At the r²SCAN level, Ag1 Cs1 F6 Pd1 (P312, #149) shows an electrons per atom (filled shells, F 2p) of 5.6 and a band centre from the valence band top (filled shells, F 2p) of -3.69 eV.